Computed values

crystal & space group & system & functional & remark & result \\
\hline
Cs6Pb5InBr18 & P21 & (001) surface & r²SCAN+rVV10 & - & surface energy σ 0.19 J/m2 \\
trigonal Hf$_6$N$_9$Sc$_2$ & P-31m & - & DFT (r2SCAN) & - & density 10.34 g/cm^3; E$_{compound}$ − E$_{competing}$ phases 45 meV per atom; crystal binding energy relative to isolated atoms 7.20 eV per atom; electronic density of states at the Fermi level N(E$_F$) 0.21 per eV per atom \\
monoclinic Ba$_3$IrO$_6$ & P2$_1$/c & - & r²SCAN+rVV10 & - & E$_f$ -2.29 eV per atom \\
Zn2Ni(BF4)2F6 & R-3 & - & DFT (r2SCAN) & - & ion-clamped dielectric constant (r²SCAN) 2.70 \\
rhombohedral Sb$_3$Te$_4$ & R-3m & - & r²SCAN+D4 & - & theoretical band gap E$_g$ 0.00 eV \\
KMnS2 & C2/m & - & DFT (r2SCAN) & - & density 2.65 g/cm^3; E$_{compound}$ − E$_{competing}$ phases 107 meV per atom; crystal binding energy relative to isolated atoms 3.57 eV per atom \\
hexagonal STl$_2$ & P6$_3$/mmc & - & the RPA on parting layers (on PBEsol's orbitals, with r²SCAN's spacing and relaxation) & - & exfoliation energy in the random phase approximation 16.9 meV/Å^2 \\
BaFe3Ga3 & P21/m & - & DFT (PBEsol) & - & density 7.01 g/cm^3; E$_{compound}$ − E$_{competing}$ phases 174 meV per atom; electronic density of states at the Fermi level N(E$_F$) 0.70 per eV per atom \\
tetragonal Ni$_2$Si$_2$Tm & I4/mmm & - & DFT (r2SCAN) & - & G 77 GPa; E 197 GPa \\
hexagonal Ir$_3$P$_2$SiZr$_3$ & P-62m & (11-21) face & DFT (PBEsol) & - & surface energy σ 1.91 J/m2 \\
α-Bi$_2$O$_3$ & P2$_1$/c & - & r²SCAN+rVV10 & - & magnetic moment 0.00 μB/atom \\
ZrAl8C7 & R-3m & neutral Al vacancy & DFT (r2SCAN) & - & change in total supercell magnetisation on introducing a vacancy 1.15 μB \\
trigonal Be$_8$OsV$_3$ & P3m1 & (11-20) face & DFT (r2SCAN) & - & surface energy σ 3.26 J/m2 \\
La8Mg3AgSi8 & P4/m & - & DFT (r2SCAN) & - & density 4.97 g/cm^3; E$_{compound}$ − E$_{competing}$ phases 23 meV per atom; crystal binding energy relative to isolated atoms 4.53 eV per atom; electronic density of states at the Fermi level N(E$_F$) 0.36 per eV per atom \\
hexagonal PtTc$_3$ & P6$_3$/mmc & - & DFT (r2SCAN) & - & E$_f$ -0.31 eV per atom \\
MoZn4In8Sn3Sb15O & Pm & - & r²SCAN+rVV10 & the magnetic order is undecided & site magnetic moment (max.) 1.41 μB; μ_0M_s 0.00 T; absolute value of the spin polarization at E$_F$ 0.00 %; energy advantage of parallel spin alignment over the best alternative arrangement -2 meV per magnetic atom \\
orthorhombic Au$_8$CuTh & Cmcm & - & DFT (r2SCAN) & - & density 16.82 g/cm^3; E$_{compound}$ − E$_{competing}$ phases 45 meV per atom; crystal binding energy relative to isolated atoms 4.00 eV per atom; electronic density of states at the Fermi level N(E$_F$) 0.24 per eV per atom \\
rhombohedral LaMoS$_3$ & R-3 & neutral missing Mo atom & DFT (r2SCAN) & - & change in total supercell magnetisation on introducing a vacancy 0.00 μB \\
triclinic K$_9$HC$_{13}$O(OH)$_8$ & P-1 & - & r²SCAN+rVV10 & - & G 20 GPa; E 50 GPa \\
wurtzite MgSe & P6$_3$mc & - & G0W0@r²SCAN (with r²SCAN's spin-orbit coupling added) & - & theoretical minimum direct band gap (G0W0+SOC) 4.48 eV; lowest direct bandgap relative to the fundamental bandgap (one-shot GW with spin-orbit interaction) 0.00 eV \\
trigonal BBaO$_5$P & P3$_2$21 & - & DFT (r2SCAN) & - & bulk elastic modulus 90 GPa \\
rhombohedral FeNi$_3$Si$_4$ & R3 & - & DFT (r2SCAN) & - & site magnetic moment (max.) 0.73 μB; μ_0M_s 0.00 T; absolute value of the spin polarization at E$_F$ 0.00 %; energy advantage of parallel spin alignment over the best alternative arrangement -5 meV per magnetic atom \\
orthorhombic Ac$_3$BO$_6$ & Cmc2$_1$ & - & hybrid DFT (HSE06) & - & theoretical E$_g$^dir 3.84 eV; theoretical E$_g$ (with SOC) 3.84 eV \\
cubic In$_2$NaPd & Fm-3m & (100) face & DFT (r2SCAN) & - & vacuum work function 3.06 eV \\